Simulation summary

Within r²SCAN, Cs2SnCl4I2 (space group I4/mmm, tetragonal) is found to have a volume of 37 Å³ per atom. CsCdAs (space group P4/nmm, tetragonal) was studied in r²SCAN, where its lowest optical phonon at the zone centre (negative if imaginary) equals 52.57 cm⁻¹. Within optB86b-vdW, NaLuO2 (space group P63/mmc) (at 4 GPa) is found to have a volume of 13 Å³ per atom. Pt3Sn2S2 (space group R-3m, rhombohedral) was studied in r²SCAN, where its volume equals 20 Å³ per atom.